PdPtAs in No. 189 by r2SCAN meta-GGA → mean atomic volume 16 Å³ per atom
RbTlGeTe4 in No. 82 by r2SCAN+rVV10 → bulk modulus 13 GPa
Sr2AuBrF2 in P4mm by DFT (PBE) → mean atomic volume 23 Å³ per atom
U2TaC3 in No. 194 by r2SCAN meta-GGA → mass density 14.35 g/cm^3, energy above the convex hull of competing phases 27 meV per atom, E_coh 7.41 eV atom⁻¹, D(EF) 0.75 per eV per atom